- CaZn$_2$In (#225): r2SCAN-L (remark: doubtful) avg. Fermi velocity v$_F$ 10.33 10⁵ m/s
- TlZnF$_3$ (#221): LDA lowest q = 0 optical phonon frequency ν$_{opt}$ (minus sign if imaginary) 85.51 cm^-1
- SrAgZn2Ga (Imm2): PBEsol (remark: without LO-TO splitting) maximum zone-center phonon frequency (no LO-TO splitting) 188 cm^-1
- Ni$_3$Au$_2$Bi (#187): SevenNet-0 (machine-learned potential) (remark: without LO-TO splitting) maximum zone-center phonon frequency (no LO-TO splitting) 227 cm^-1
- ScTl$_2$InCl$_6$ (#146), +3% [1-100] uniaxial strain, lateral dimensions fixed: LC-ωPBE theoretical energy gap 8.68 eV
- Cr$_3$MnAl$_2$ (#99), lattice fixed to that of Cr$_3$MnGa$_2$: HSE06 theoretical energy gap 0.00 eV
- LiTaOsSi (#216): r²SCAN hole conductivity effective mass (directional harmonic mean) 0.492 m0
- VRu$_2$Zn (#225), at p = 10 GPa: r²SCAN (remark: without LO-TO splitting) maximum zone-center phonon frequency (no LO-TO splitting) 254 cm^-1
- Ca2Os2Ge2C (C2/m), +1.2% shear strain between [010] and [001]: PBEsol N(E) within ~0.2 eV of E$_F$ 0.346 states/eV per atom, E(ε) − E(0) 0.446 meV/atom, shear stress σ$_s$ 0.674 GPa
- WRh$_2$Al (#139): optPBE-vdW N(E) within ~0.2 eV of E$_F$ 0.881 states/eV per atom, avg. Fermi velocity v$_F$ 2.895 10⁵ m/s, Drude ħω_p (rms average over x, y and z) 4.690 eV, Drude ħω_p (ab-plane component) 4.962 eV, ħω_p,c 4.090 eV, ⟨ρλ⟩ (orientational average) 8.206 10⁻¹⁶ Ω m²
- LaCdSi (Cmcm): PBEsol N(E) within ~0.4 eV of E$_F$ 0.640 states/eV per atom
- V$_2$MoFe (#225), lattice fixed to that of V$_2$CrFe: r2SCAN+SOC N(E) within ~0.2 eV of E$_F$ 0.380 states/eV per atom, highest spin magnetic moment among all atomic sites 0.008 μB
- Ge$_2$STe (#160), at p = 6 GPa: HSE06 theoretical energy gap 0.39 eV
- rutile-type ZrO$_2$ (#136), +2% (001) biaxial strain: rigid-ion Morse (force field) E(ε) − E(0) 13.78 meV/atom, direction-averaged in-plane stress σ$_{ip}$ (positive for tension) 8.451 GPa
- TlAuI$_2$ (#12): SCAN+rVV10 theoretical minimum direct band gap 2.169 eV
- ScCdAg2 (P4mm): PBEsol atomic volume 18.7 Å³/atom
- MgAgP (#129): PBEsol lowest q = 0 optical phonon frequency ν$_{opt}$ (minus sign if imaginary) 66.18 cm^-1
- TiWGe (#129): PET-OMAD-S (machine-learned potential) atomic volume 15.0 Å³/atom
- Au5Ag (P-62m), +2.25% shear strain between [0001] and [11-20]: HSE06 N(E) within ~0.2 eV of E$_F$ 0.239 states/eV per atom, E(ε) − E(0) 0.750 meV/atom, shear stress σ$_s$ 0.577 GPa
- Ti2Mn3Fe (R-3m): SevenNet-0 (machine-learned potential) enthalpy of formation -0.33 eV per atom
- BaSrInGaAl2 (Imm2): PET-OMat-S (machine-learned potential) enthalpy of formation -0.36 eV per atom
- Fe$_3$Ge (#225): CHGNet 0.3.0 (machine-learned potential) lowest q = 0 optical phonon frequency ν$_{opt}$ (minus sign if imaginary) 71.10 cm^-1
- Sr3Sc2O6 (I4/mmm): rigid-ion Morse (force field) compression modulus 106 GPa
- AuRhO2 (R-3m): PBEsol compression modulus 193 GPa
- CdBeSSe (#156): r²SCAN hole conductivity effective mass (directional harmonic mean) 0.534 m0
- MgBeSi$_2$As$_4$ (#82): PET-MAD-S 1.6 (machine-learned potential) lowest q = 0 optical phonon frequency ν$_{opt}$ (minus sign if imaginary) 101.5 cm^-1, average lattice thermal conductivity at room temperature 35.80 W/m-K, κ$_{ph}$(300 K) perpendicular to the c axis 36.75 W/m-K, c-axis lattice thermal conductivity at room temperature 33.90 W/m-K, average κ$_L$ at room temperature (isotopically pure) 36.14 W/m-K
- scheelite-type BaWO4 (I41/a), -3% biaxial strain in the (001) plane: optB88-vdW atomic volume 16.3 Å³/atom
- CsRbAg2S2 (P4mm): HSE06 volumetric mass density 5.027 g/cm³, mean nearest-neighbour distance 2.944 Å, unit-cell parameter a 4.509 Å, lattice constant c 8.096 Å, avg. NN distance at the Ag site (4 neighbors) 2.723 Å
- Y$_5$InN$_6$ (#10), +2.4% (010) biaxial strain, out-of-plane dimension fixed: r2SCAN+D3(BJ) E(ε) − E(0) 20.31 meV/atom, direction-averaged in-plane stress σ$_{ip}$ (positive for tension) 9.061 GPa
- InAl$_3$Sb$_2$As$_2$ (#8), -1.6% (010) biaxial strain: r2SCAN+D4 theoretical energy gap 0.48 eV
- BeCdO$_2$ (#122): r²SCAN lowest q = 0 optical phonon frequency ν$_{opt}$ (minus sign if imaginary) 124.5 cm^-1, average lattice thermal conductivity at room temperature 8.888 W/m-K, κ$_{ph}$(300 K) perpendicular to the c axis 9.200 W/m-K, c-axis lattice thermal conductivity at room temperature 8.266 W/m-K, average κ$_L$ at room temperature (isotopically pure) 9.094 W/m-K
- NaAlS2 (P-3m1): WC electron effective mass 0.45 m0